## ordered Mo0.5W0.5Co2Ni in Cmmm, -2.4% biaxial strain in the (010) plane
GGA-PBEsol results
cell volume per atom: 11.0 Å³/atom

## ordered K0.5Na0.5CuS in Cm, Cm order with 64% unlike pairs
PET-OMat-S (machine-learned potential) results
ΔE relative to the Imm2 configuration: -0.035 meV per atom

## Ag8La10PtZn in I4/mmm
GGA-PBEsol results
cell volume per atom: 26.0 Å³/atom

## Ni4Ta in R-3m
GGA-PBEsol results
cell volume per atom: 12.1 Å³/atom

## InGaAs2 in P3m1, +2.4% biaxial strain in the (10-10) plane, other dimensions held
r²SCAN results
mean nearest-neighbour (NN) spacing: 2.565 Å
minimum first-shell distance around In: 2.622 Å
longest In–neighbour distance in the first coordination sphere: 2.701 Å

## Co5Cu in Cmmm
r²SCAN results
DOS within ~0.2 eV of E_F: 0.702 states/eV per atom
spin polarisation near the Fermi level: -62.76 %
highest spin magnetic moment among all atomic sites: 1.898 Bohr magnetons

## strontium monoxide in P63/mmc, +2% biaxial strain in the (11-20) plane
HSE results
a-axis length: 3.596 Å
c-axis lattice parameter: 6.331 Å
crystal density: 4.930 g/cm3
mean nearest-neighbour (NN) spacing: 2.584 Å
minimum first-shell distance around Sr: 2.584 Å
longest Sr–neighbour distance in the first coordination sphere: 2.627 Å
experiment: unstrained SrO (rock salt, Fm-3m): density = 4.99 g/cm³ (300 K, X-ray density)

## Ba2Bi2O7 in C2/m, -2.4% biaxial strain in the (010) plane
PET-MAD-S 1.6 (machine-learned potential) results
energy relative to the unstrained structure: 3.604 meV per atom
mean biaxial stress (tension positive): -1.118 GPa

## ordered GaP0.8Sb0.2 in R3m
AM05 results
remark: doubtful: the gap is so narrow that the bands may be crossed or inverted
calculated electronic band gap: 0.04 eV

## NiPdSi4Ti2 in Pm, -3.6% uniaxial strain along [010], other dimensions held
BEEF-vdW results
DOS within ~0.2 eV of E_F: 0.403 states/eV per atom
energy relative to the unstrained structure: 16.26 meV per atom
uniaxial stress (tension positive): -10.55 GPa

## AgGe2Pd8 in C2/m
r²SCAN results
ΔH_f: -0.31 eV per atom

## cubic Laves phase lanthanum dialuminide
r²SCAN results
DOS within ~0.2 eV of E_F: 0.582 states/eV per atom